compound & space group & case & theory & remark & result \\
\hline
ZnSr$_{2}$GeN & P2$_{1}$/m, No. 11 & (010) facet, film 9.4 angstroms in thickness & r2SCAN+D3(BJ)-ATM & - & work function 3.24 eV \\
SnTaSc$_{2}$Ba$_{4}$O$_{12}$ & I4/mmm, No. 139 & - & SevenNet-l3i5 (machine-learned potential) & - & enthalpy of formation -2.85 eV per atom \\
Y$_{2}$TeSe & P6$_{3}$/mmc, No. 194 & (11$\bar{2}$0) facet, film 10.2 angstroms in thickness & optPBE-vdW & doubtful: it includes the strain energy of another functional's geometry & surface energy γ 0.99 J m⁻² \\
Au$_{2}$Pt$_{3}$Cr$_{3}$ & Cmmm, No. 65 & - & PBEsol+DMFT & not the ground state & maximum long-time d-shell magnetic moment in the paramagnetic phase 4.112 μB; largest instantaneous d-electron local moment 4.233 μB \\